Simulation summary

Formula; Space group; System; Method; Valence band maximum below the vacuum level [eV]
GaBe2CuS4; I-42m; (101) facet, a half layer of Cu termination above S, from the bulk band edges; r²SCAN; 5.60
Sr3Zr2O7; I4/mmm; (001) surface, ending in O over Sr, from the bulk band edges; r²SCAN; 4.51
RbNaS; P4/nmm; (101) surface, ending in Rb over Na, from the bulk band edges; r²SCAN+rVV10; 3.15
EuB2H8; Pbcn; (001) facet, H termination above H, from the bulk band edges; HSE; 5.82
CoCs2O3; Cmce; (021) facet, Cs termination above O (out of CoO), Cs, O, Co (out of CoO), O and 2 O, from the bulk band edges; r²SCAN+U; 3.45
Na2Cu2ZrS4; C2/m; (20-1) surface, ending in Cu over Na, from the bulk band edges; HSE; 4.45
Ag2SbBS4; Pmn21; (100) surface, ending in half a plane of Ag over S, SbBS2, S, 2 Ag and S, from the bulk band edges; HSE; 6.44
Ag2InGaTe2Se2; C2; (11-1) surface, ending in Ag over Se, from the bulk band edges; r²SCAN+rVV10; 5.43
GaLiNa2As2; Cmce; (110) facet, Na termination above As and Li, from the bulk band edges; r²SCAN; 4.10
ZnBaF4; Cmc2_1; (100) facet, ZnBaF4 termination above ZnBaF4, from the bulk band edges; r²SCAN; 6.52
PdBi2CaO6; R3; (01-12) facet, O termination above O and 2 Bi, from the bulk band edges; r²SCAN; 4.86
Zn2CaAs2; P-3m1; (10-12) facet, As termination above Zn, from the bulk band edges; r²SCAN; 4.47
Mg2CaAs2; P-3m1; (10-12) facet, As termination above Mg, from the bulk band edges; HSE; 4.71
cubic perovskite GaLaO3; -; (221) facet, a half layer of GaO2 termination above LaO, from the bulk band edges; r²SCAN; 5.74
CdAg2GeS4; I-42m; (101) facet, a half layer of Cd termination above S, from the bulk band edges; HSE; 6.13
NaIO2F2; Cmcm; (010) facet, 2 O termination above IF2, from the bulk band edges; HSE; 9.07
stannite HgCu2SiTe4; I-42m; (001) facet, a half layer of Cu termination above 2 Te, from the bulk band edges; HSE; 4.86
Tl6TeO6; R-3; (11-20) surface, ending in Tl over O, from the bulk band edges; r²SCAN; 4.81
Ba3Ge2B6O16; P-1; (010) facet, Ba termination above O, from the bulk band edges; r²SCAN; 5.21
CrNaSi2O6; C2/c; (11-1) facet, NaO termination above SiO, from the bulk band edges; r²SCAN+U; 6.71
NaCl-type KH; -; (110) facet, a half layer of KH termination above KH, from the bulk band edges; HSE; 4.59
MgCu2SiTe3S; Cm; (11-1) facet, Cu termination above Te, from the bulk band edges; HSE; 6.00
C10H12Br10S8; P-1; (010) surface, ending in 2 H over S, from the bulk band edges; HSE; 6.08
VAgOF4; P2_1/c; (001) facet, F termination above O, from the bulk band edges; r²SCAN; 7.43